Within PBE0-D3(BJ)/SMD//B3LYP-D4 with no outer waters, the aqueous conversion of [Ce(C2H3O2)2(H2O)6]²⁺ (bicapped square antiprismatic, singlet, ligand bound by 4 carboxyl O) to [Ce(C2H3O2)2(H2O)7]²⁺ (capped square antiprismatic, singlet, ligand bound by 2 carboxyl O) (balanced by liquid water; ligand, in any protonation state: acetate) (remark: not checked against measurements) is found to have a ΔG°(25 °C) of 10.2 kJ mol⁻¹. Within LC-ωPBE-D3(BJ)/SMD//B3LYP-D4 with no outer waters, the aqueous conversion of [Zr(C4H2O4)(OH)2(H2O)2] (distorted octahedral, singlet, ligand bound by 2 carboxyl O) to [Zr(C4H2O4)(OH)2(H2O)5] (square antiprismatic, singlet, ligand bound by 1 carboxyl O) (balanced by liquid water; ligand, in any protonation state: maleate) (remark: not checked against measurements) is found to have a ΔG°(25 °C) of 58.3 kJ mol⁻¹. Within ωB97M-V/SMD//B3LYP-D4 with no outer waters, the aqueous conversion of [Ru(C6H4O2)2(OH)(H2O)]²⁻ (octahedral, doublet, ligand bound by 4 phenolic O) to [Ru(C6H4O2)2(OH)(H2O)2]²⁻ (octahedral, doublet, ligand bound by 3 phenolic O) (balanced by liquid water; ligand, in any protonation state: catecholate) (remark: not checked against measurements) is found to have a ΔG°(25 °C) of 36.8 kJ mol⁻¹. Within PBE0-D3(BJ)/SMD//B3LYP-D4 with no outer waters, the aqueous conversion of [VF2(OH)(H2O)3] (octahedral, triplet) to [VF2(OH)(H2O)2] (trigonal bipyramidal, triplet) (balanced by liquid water) (remark: not checked against measurements) is found to have a ΔG°(25 °C) of -0.8 kJ mol⁻¹. the aqueous conversion of [Au(C2H6NO)(H2O)2]²⁺ (square planar, singlet, ligand bound by 1 alcohol O and 1 amine N) to [Au(C2H7NO)(OH)(H2O)2]²⁺ (square planar, singlet, ligand bound by 1 amine N, protonated at alcohol O) (balanced by liquid water; ligand, in any protonation state: ethanolamine) was studied in r²SCAN-D4/SMD//B3LYP-D4 with no outer waters (remark: not checked against measurements), where its ΔG°(25 °C) equals 6.8 kJ mol⁻¹. the aqueous conversion of [Mn(C4H3O6)(H2O)3]⁻ (octahedral, sextet, ligand bound by 1 alcohol O and 2 carboxyl O, protonated at alcohol O) to [Mn(C4H4O6)(OH)(H2O)3]⁻ (octahedral, sextet, ligand bound by 2 carboxyl O, protonated at alcohol O ×2) (balanced by liquid water; ligand, in any protonation state: L-tartrate) was studied in PBE0-D3(BJ)/SMD//B3LYP-D4 with no outer waters (remark: not checked against measurements), where its ΔG°(25 °C) equals 6.1 kJ mol⁻¹. Within PBE0-D3(BJ)/SMD//B3LYP-D4 with no outer waters, the aqueous conversion of [Pt(C2H6NO)(OH)3(H2O)] (octahedral, singlet, ligand bound by 1 alcohol O and 1 amine N) to [Pt(C2H7NO)(OH)4(H2O)] (octahedral, singlet, ligand bound by 1 amine N, protonated at alcohol O) (balanced by liquid water; ligand, in any protonation state: ethanolamine) (remark: not checked against measurements) is found to have a ΔG°(25 °C) of 7.5 kJ mol⁻¹. the aqueous conversion of [Cu(C8H4O4)(H2O)2]⁻ (T-shaped, singlet, ligand bound by 1 carboxyl O) to [Cu(C8H4O4)(H2O)]⁻ (linear, singlet, ligand bound by 1 carboxyl O) (balanced by liquid water; ligand, in any protonation state: phthalate) was studied in LC-ωPBE-D3(BJ)/SMD//B3LYP-D4 with no outer waters (remark: not checked against measurements), where its ΔG°(25 °C) equals -7.7 kJ mol⁻¹. the aqueous conversion of [Hf(C6H5O)(OH)3(H2O)2] (distorted octahedral, singlet, ligand bound by 1 phenolic O) to [Hf(C6H5O)(OH)3(H2O)] (trigonal bipyramidal, singlet, ligand bound by 1 phenolic O) (balanced by liquid water; ligand, in any protonation state: phenolate) was studied in LC-ωPBE-D3(BJ)/SMD//B3LYP-D4 with no outer waters (remark: not checked against measurements), where its ΔG°(25 °C) equals 17.4 kJ mol⁻¹. the aqueous conversion of [CrO2(C2O4)(H2O)2] (octahedral, singlet, ligand bound by 2 carboxyl O) to [CrO2(C2HO4)(OH)(H2O)] (octahedral, singlet, ligand bound by 2 carboxyl O, protonated at carboxyl O) (balanced by liquid water; ligand, in any protonation state: oxalate) was studied in ωB97M-V/SMD//B3LYP-D4 with 12 explicit outer waters and a learned potential's vibrations (remark: not checked against measurements; unsure by about 10 kJ/mol; a species may have a lower form), where its ΔG°(25 °C) equals 18.0 kJ mol⁻¹. Within ωB97M-V/SMD//B3LYP-D4 with 12 explicit outer waters and a learned potential's vibrations, the aqueous conversion of [Ce(C5H7O2)2(H2O)4]⁺ (square antiprismatic, doublet, ligand bound by 4 carbonyl O) to [Ce(C5H7O2)2(H2O)5]⁺ (capped square antiprismatic, doublet, ligand bound by 4 carbonyl O) (balanced by liquid water; ligand, in any protonation state: acetylacetonate) (remark: not checked against measurements; unsure by about 10 kJ/mol) is found to have a ΔG°(25 °C) of 20.0 kJ mol⁻¹. the aqueous conversion of [Hf(C5H7NO4)(OH)2(H2O)2] (distorted pentagonal bipyramidal, singlet, ligand bound by 1 amine N and 2 carboxyl O) to [Hf(C5H8NO4)(OH)3(H2O)] (octahedral, singlet, ligand bound by 2 carboxyl O, protonated at amine N) (balanced by liquid water; ligand, in any protonation state: L-glutamate) was studied in ωB97M-V/SMD//B3LYP-D4 with no outer waters (remark: not checked against measurements), where its ΔG°(25 °C) equals 5.6 kJ mol⁻¹. the aqueous conversion of [Mn(C10H12N2O8)(H2O)]²⁻ (pentagonal bipyramidal, sextet, ligand bound by 2 amine N and 4 carboxyl O) to [Mn(C10H12N2O8)]²⁻ (octahedral, sextet, ligand bound by 2 amine N and 4 carboxyl O) (balanced by liquid water; ligand, in any protonation state: ethylenediaminetetraacetate) was studied in r²SCAN-D4/SMD//B3LYP-D4 with no outer waters (remark: not checked against measurements), where its ΔG°(25 °C) equals -1.2 kJ mol⁻¹. the aqueous conversion of [Zn(C6H15NO3)(H2O)2]²⁺ (octahedral, singlet, ligand bound by 3 alcohol OH and 1 amine N, protonated at coordinated alcohol O ×3) to [Zn(C6H15NO3)(H2O)3]²⁺ (octahedral, singlet, ligand bound by 2 alcohol OH and 1 amine N, protonated at alcohol O and coordinated alcohol O ×2) (balanced by liquid water; ligand, in any protonation state: triethanolamine) was studied in ωB97M-V/SMD//B3LYP-D4 with 12 explicit outer waters and a learned potential's vibrations (remark: not checked against measurements; unsure by about 10 kJ/mol), where its ΔG°(25 °C) equals 15.0 kJ mol⁻¹. Within PBE0-D3(BJ)/SMD//B3LYP-D4 with no outer waters, the aqueous conversion of [WO3(C2H4NO2)(C2H5NO2)]⁻ (distorted octahedral, singlet, ligand bound by 1 amine N and 2 carboxyl O, protonated at amine N) to [WO2(C2H4NO2)2(OH)]⁻ (octahedral, singlet, ligand bound by 2 amine N and 1 carboxyl O) (balanced by liquid water; ligand, in any protonation state: glycinate) (remark: not checked against measurements) is found to have a ΔG°(25 °C) of 11.6 kJ mol⁻¹. the aqueous conversion of [Fe(C9H6NO)(H2O)4]²⁺ (octahedral, sextet, ligand bound by 1 phenolic O and 1 ring N) to [Fe(C9H6NO)(H2O)3]²⁺ (trigonal bipyramidal, sextet, ligand bound by 1 phenolic O and 1 ring N) (balanced by liquid water; ligand, in any protonation state: 8-hydroxyquinolinate) was studied in r²SCAN-D4/SMD//B3LYP-D4 with no outer waters (remark: not checked against measurements; a ligand is largely a radical, so the oxidation state is only formal), where its ΔG°(25 °C) equals 38.0 kJ mol⁻¹.